First-principles data

- Pt5PdGe2Si(010) surface [Amm2], thickness t = 5.7 Å: DFT-HSE06 computed bandgap energy 0.00 eV
- PbAt2 [R-3m], nanosheet, 2-layer stack: DFT (LDA) computed bandgap energy 1.74 eV
- CsRbCaH4 [Cmcm]: revM06 computed bandgap energy 5.74 eV
- Zr5Ag [P4/mmm]: DFT-PBEsol computed bandgap energy 0.00 eV
- Ag2GaBO4(100) surface [I-4], thickness t = 7.3 Å: HSE03 computed bandgap energy 2.12 eV
- YSc4(110) surface [I4/m], thickness t = 15.5 Å: DFT-PBEsol computed bandgap energy 0.00 eV
- ordered Hg0.4Zn0.6Se(100) surface [Imm2], thickness t = 6.2 Å: DFT-HSE06 computed bandgap energy 2.17 eV
- Ru2Co2CuAl5(101) surface [P4/mmm], thickness t = 11.6 Å: HISS computed bandgap energy 0.00 eV
- InSn3Se4(110) surface [P4/mmm], thickness t = 14.8 Å: BEEF-vdW computed bandgap energy 0.00 eV
- Cs2ZnSbH [P21/m]: DFT-PBEsol computed bandgap energy 1.42 eV
- FeHgO(100) surface [C2/m], thickness t = 4.3 Å: DFT-HSE06 (remark: doubtful) computed bandgap energy 0.89 eV
- WAgCu, film, in (100) orientation,, approximately 11 Å thick, with Ru on the outermost Ag sites: BEEF-vdW computed bandgap energy 0.00 eV
- NaTaN2 [I-42d]: vdW-DF3-opt1 computed bandgap energy 2.70 eV
- SnGeSeTe [Pm]: rSCAN computed bandgap energy 0.61 eV
- PdNi5 [P-62m]: DFT-r2SCAN computed bandgap energy 0.00 eV
- WTi2VO8 [Cmmm]: optPBE-vdW (remark: not the ground state) computed bandgap energy 0.00 eV